Computed values

compound & symmetry & case & method & remark & formation energy [eV] \\
\hline
V$_{2}$W & I4/mmm, No. 139 & neutral vacancy on the vanadium sublattice, V-rich limit, 27-atom supercell & GGA-PBEsol & - & 3.40 \\
TiCu3S4 & P-43m & neutral Cu interstitial, 32-atom cell, from the pure elements & HSE & doubtful: it includes the strain energy of another functional's geometry & -1.12 \\
Ag7Al3 & P1 & neutral Ag vacancy (site 5 of 7), 30-atom cell, Al-rich & SCAN+rVV10 & doubtful: it includes the strain energy of another functional's geometry & 0.88 \\
RbInP & C2/m, No. 12 & neutral vacancy on the In sublattice, 36-site supercell, all Δμ = 0 relative to the elemental phases & GGA-PBEsol & - & 2.63 \\
GaAl5P3As3 & Pm & neutral Ga-on-Al antisite (site 2 of 5), 24-atom cell, from the pure elements & PBEsol+D3(BJ) & doubtful: it includes the strain energy of another functional's geometry & 0.24 \\
AsP$_{3}$ & R3, No. 146 & neutral interstitial As, P-rich limit, 36-atom supercell & HSE & doubtful: it includes the strain energy of another functional's geometry & 2.28 \\
In$_{3}$AlP$_{2}$As$_{2}$ & C2, No. 5 & neutral Cu at an interstitial site, 32-site supercell, all Δμ = 0 relative to the elemental phases & BEEF-vdW & doubtful: it includes the strain energy of another functional's geometry & 1.75 \\
Y2Ga3Al3 & R-3m & neutral Y-on-Ga antisite, 32-atom cell, from the pure elements & SG4 & doubtful: it includes the strain energy of another functional's geometry & 0.25 \\
Y$_{5}$Rh$_{2}$Au & Fmmm, No. 69 & neutral Au-on-Y antisite defect (4-fold site), 32-site supercell, all Δμ = 0 relative to the elemental phases & r²SCAN+SOC & doubtful: it includes the strain energy of another functional's geometry & -0.89 \\
Y$_{2}$RhCoC & P4/mmm, No. 123 & neutral vacancy on the Co sublattice, 30-site supercell, all Δμ = 0 relative to the elemental phases & HSE & doubtful: it includes the strain energy of another functional's geometry & 2.48 \\
Zr$_{4}$O & R$\bar{3}$, No. 148 & neutral vacancy on the Zr sublattice (14-fold site), Zr-rich limit, 30-atom supercell & GGA-PBEsol & - & 2.93 \\
Zn$_{6}$S$_{5}$Se & C2, No. 5 & neutral interstitial Se, 36-site supercell, all Δμ = 0 relative to the elemental phases & SevenNet-0+D3(BJ) (machine-learned potential) & - & 2.26 \\
MoMnCo$_{2}$ & P4/mmm, No. 123 & neutral vacancy on the Mn sublattice, 32-site supercell, all Δμ = 0 relative to the elemental phases & GGA-PBEsol & - & 2.44 \\
MgScIr$_{4}$Ga$_{2}$ & P4/mmm, No. 123 & neutral vacancy on the Mg sublattice, 32-site supercell, all Δμ = 0 relative to the elemental phases & LDA & doubtful: it includes the strain energy of another functional's geometry & 3.22 \\
Pt$_{12}$AgZn$_{3}$ & P4/mmm, No. 123 & neutral Zn-on-Pt antisite defect (site 2 of 5), 32-site supercell, all Δμ = 0 relative to the elemental phases & r²SCAN & - & -0.66 \\
YScIn$_{2}$N$_{4}$ & P2/m, No. 10 & neutral vacancy on the N sublattice (next to 3 In, 2 Sc and 1 Y), 32-site supercell, all Δμ = 0 relative to the elemental phases & r²SCAN & - & 2.95 \\
Ti$_{6}$Al$_{2}$P & P$\bar{6}$2m, No. 189 & neutral Al-on-Ti antisite defect (14-fold site), 54-site supercell, all Δμ = 0 relative to the elemental phases & mBEEF & doubtful: it includes the strain energy of another functional's geometry & 0.25 \\
Co4NiSi5 & P4/m & neutral Si-on-Co antisite, 30-atom cell, from the pure elements & HSE & doubtful: it includes the strain energy of another functional's geometry & 3.53 \\
NbW2Mo5 & I4/mmm & neutral Nb vacancy, 32-atom cell, from the pure elements & r²SCAN+D3(BJ) & - & 4.48 \\
Hf$_{4}$TaNb$_{3}$N$_{8}$ & Pm, No. 6 & neutral Ta-on-Nb antisite defect (site 1 of 3), 32-site supercell, all Δμ = 0 relative to the elemental phases & r²SCAN+SOC & doubtful: it includes the strain energy of another functional's geometry & 0.13 \\
Ta$_{2}$Sn$_{3}$Se$_{10}$ & P$\bar{3}$m1, No. 164 & neutral Ta-on-Sn antisite defect (site 2 of 2), 45-site supercell, all Δμ = 0 relative to the elemental phases & rVV10 & - & -1.25 \\
La$_{4}$SnSbSe$_{2}$ & P2/m, No. 10 & neutral Sn-on-Se antisite defect (site 2 of 2), 32-site supercell, all Δμ = 0 relative to the elemental phases & r²SCAN+D3(BJ) & doubtful: it includes the strain energy of another functional's geometry & 2.85 \\
Y$_{3}$O$_{4}$Cl & Cmcm, No. 63 & neutral vacancy on the Cl sublattice, 32-site supercell, all Δμ = 0 relative to the elemental phases & mBEEF & doubtful: it includes the strain energy of another functional's geometry & 4.66 \\
LaIrAuAl$_{5}$ & Imm2, No. 44 & neutral vacancy on the Au sublattice, 32-site supercell, all Δμ = 0 relative to the elemental phases & OFR2 & doubtful: it includes the strain energy of another functional's geometry & 2.08 \\